First-principles data

crystal & system & functional & remark & C_Q (e²qQ/h) of ¹⁷O [MHz] \\
\hline
melt-quenched amorphous InGaZnO4 (quench rate 270 K/ps) & O atom (bonded to 4 In; to 3 In without the defect; 3.07 Å from the defect) at an O vacancy holding one H (charge +1; as H on metal; the missing O was bonded to 1 In, 1 Ga and 2 Zn; nearest metals Zn at 1.6 Å, In at 2.2 Å, Zn at 2.6 Å, Ga at 3.1 Å and In at 3.4 Å) & LAK on r²SCAN geometries & such values missed their lab check; a learned potential made the glass; includes a lasting rearrangement of the glass & 2.85 \\